First-principles data

Q: What does HSE06 on r²SCAN geometries give for a Ga atom (bonded to 4 O; 3.41 Å from the defect) at interstitial H (charge -1; as a hydroxyl; nearest metals In at 2.6 Å, Ga at 2.6 Å, Ga at 3.1 Å, In at 3.3 Å and Ga at 3.4 Å) in amorphous InGaZnO4 of low density (5.53 g/cm³) (remark: such values missed their lab check; a learned potential made the glass; metals trap two of the electrons, and in HSE06 such forms are almost never as stable as charge +1)?
A: The quadrupole coupling C_Q of ⁷¹Ga is 16.4 MHz.